Computed values

## Ru2VSb (Fm-3m)
r2SCAN results
total magnetic moment per atom: 0.00 Bohr magnetons per atom

## ScCr2As3 (R3m)
r2SCAN+rVV10 results
total magnetic moment per atom: 0.00 Bohr magnetons per atom

## La4SbO4I (C2/m)
r2SCAN+D4 results
total magnetic moment per atom: 0.00 Bohr magnetons per atom

## Sr2AuTl (Fm-3m)
r2SCAN results
total magnetic moment per atom: 0.00 Bohr magnetons per atom

## GeTa2O7 (C2)
r2SCAN+rVV10 results
total magnetic moment per atom: 0.00 Bohr magnetons per atom

## CoNb4SiTe4 (Ibam)
optB88-vdW results
total magnetic moment per atom: 0.00 Bohr magnetons per atom

## AlMo2N5 (P2/c)
r2SCAN results
total magnetic moment per atom: 0.00 Bohr magnetons per atom

## Ba4Sr2Sn3Tc3O18 (P4/mbm)
HSE06 results
total magnetic moment per atom: 0.00 Bohr magnetons per atom